Simulation summary

When the breaking of the Ge-O bond in a cluster model of GeO2, GeCl2(OH)-OGeH3, on reaction with OH⁻ in the aqueous phase (3 further explicit waters, etchant at 1 mol/L, associative path) is calculated with r2SCAN-D4/SMD//B3LYP-D4 (remark: this method missed its lab check; the change with temperature is unreliable), the lg(k/s⁻¹) per bond from Eyring theory at 80 °C and c(etchant) = 1 mol/L is 6.6. We ran r2SCAN-D4/SMD//B3LYP-D4 on Si-O bond breaking (Sn silicate cluster: Si(OH)3-OSn(OH)3, attacking species: H2O, assisting species: H3PO4, solvent: water) (3 further explicit waters, etchant at 1 mol/L, associative path) (remark: this method missed its lab check; the change with temperature is unreliable; the metal has fewer neighbors than in many solids, so may react far more easily than its film; the metal may hold too few waters; forms with a further bridge, which can be much lower, were left out) and found that its lg(k/s⁻¹) per bond from Eyring theory at 80 °C and c(etchant) = 1 mol/L is 3.1 and its lg(k/s⁻¹) per bond from Eyring theory at 160 °C and c(etchant) = 1 mol/L is 4.8.